At the MGGAC level, InNZr2 MAX phase (+1% uniaxial strain along [0001]) shows a computed Eg of 0.0 eV. According to PBEsol, MgPbSe5Sn3 (space group Cm) (+1% uniaxial strain along [001]) has a computed Eg of 0.0 eV. According to PBEsol, Fe8Co3Pt2Ni3 (space group Amm2) has an electronic density of states near the Fermi level (within about 0.4 eV) of 1.042 states/eV per atom, a DOS spin polarization near EF of -35.06 % and a largest local spin magnetic moment μ_spin of 2.671 Bohr magnetons. At the r2SCAN+D3(BJ) level, ordered InTe0.5Se0.5 (space group P63mc) (remark: without LO-TO splitting) shows a maximum zone-center phonon frequency (no LO-TO splitting) of 215 cm^-1. At the r2SCAN level, O6PbSr2Zr (space group P21/c) shows a median energy of optical transitions of 7.897 eV. According to MACE-MPA-0 (machine-learned potential), Ag5Cu2 (space group I4/mmm) has a lowest optical-branch frequency at the BZ center (negative for an imaginary mode) of 50.73 cm^-1. At the HSE06 level, FeIn3Zr2 (space group P63/mmc) (remark: not the ground state; doubtful) shows an E_form of -0.2 eV per atom. At the r2SCAN+rVV10 level, As2BiGaSe2Te4 (space group Pm) shows an E_form of -0.1 eV per atom. According to MACE-MPA-0 (machine-learned potential), AuC2Hf4Zn (space group P-6m2) has a lowest optical-branch frequency at the BZ center (negative for an imaginary mode) of 37.30 cm^-1. At the SCAN level, ClFYb (space group P4/nmm) shows an electron band mass of 0.48 m_0. According to PBEsol, chalcopyrite lithium aluminum telluride (on the lattice of LiGaTe2) has a computed direct gap Eg,dir of 2.235 eV. According to SevenNet-l3i5 (machine-learned potential), MoPd3Si2 (space group P4/mmm) (remark: without LO-TO splitting) has a maximum zone-center phonon frequency (no LO-TO splitting) of 350 cm^-1. According to AM05, Mn4FeRu3Ni4Ga4 (space group P-43m) (remark: doubtful: it includes the strain energy of another functional's geometry) has an E_form of -0.2 eV per atom. According to r2SCAN, CuLa4Zn3 (space group Pmm2) has a V/N of 26 Å3/atom. According to PET-OMat-S (machine-learned potential), CaZn (space group Cmcm) (+3.6% shear strain between [100] and [010]) has an energy difference ΔE with respect to the unstrained lattice of 1.901 meV per atom and a shear stress of 0.634 GPa. At the HSE06 level, NaInHfF6 (space group P312) (+3% biaxial strain in the (10-10) plane) (remark: doubtful) shows a direction-averaged hole mass mh (harmonic mean) of 2.042 m_0.